orthorhombic Rb2PdF2Cl2 [Pmm2, no. 25] was studied in DFT-PBEsol (remark: without LO-TO splitting), where its highest optical phonon frequency at Γ equals 454 cm^-1.